Computed values

With PBE, we obtain for Sn2BiNbO6 (P4/mmm) a ΔH_f of -1.31 eV/atom. With PBE, we obtain for Li8MnZnSi3 (R3c) a ΔH_f of -0.22 eV/atom. With LDA, we obtain for Zr₂MoN₃ (Immm) a ΔH_f of -1.60 eV/atom. With r²SCAN, we obtain for BaLaFeTiO6 (F-43m) a ΔH_f of -3.09 eV/atom. With PBEsol, we obtain for NiCu (Cmmm) a ΔH_f of 0.06 eV/atom. Calculations on zinc blende Si₀.₅Ge₀.₅ with PBE yield a ΔH_f of 0.05 eV/atom. With MACE-MPA-0 (machine-learned potential), we obtain for LiLaSn₂O₆ (Pmm2) a ΔH_f of -2.25 eV/atom. With PET-MAD-S 1.6 (machine-learned potential), we obtain for Sn₂Si₄C₅Ge (P3m1) (remark: doubtful: it includes the strain energy of another functional's geometry) a ΔH_f of 0.17 eV/atom. Calculations on MgLa₂TiO₆ (P4/mmm) with PBEsol yield a ΔH_f of -3.29 eV/atom. With PBE, we obtain for SrZrPd₄Si₄ (P4mm) a ΔH_f of -0.70 eV/atom. Calculations on ErS (erbium monosulfide) (Fm-3m) with r²SCAN (remark: not the ground state; doubtful: it includes the strain energy of another functional's geometry) yield a ΔH_f of -2.13 eV/atom. With PBEsol, we obtain for HfMoCN (Pm) a ΔH_f of -0.69 eV/atom. Calculations on ordered In₀.₂₅Ga₀.₂₅Al₀.₅N (P-42m) with PET-OMat-S (machine-learned potential) yield a ΔH_f of -0.79 eV/atom. Calculations on YAlO₃ (yttrium monoaluminate) (I4/mcm) with MS2 (remark: doubtful: it includes the strain energy of another functional's geometry) yield a ΔH_f of -3.53 eV/atom. Experimentally, YAlO3 (perovskite, Pnma) has a formation enthalpy of -1813.4 kJ/mol (298 K). Calculations on Ga2AlN3 (P63mc) with LDA (remark: doubtful: it includes the strain energy of another functional's geometry) yield a ΔH_f of -1.26 eV/atom. Calculations on Sc₂CS (R3m) with PET-MAD-S 1.6 (machine-learned potential) yield a ΔH_f of -1.07 eV/atom.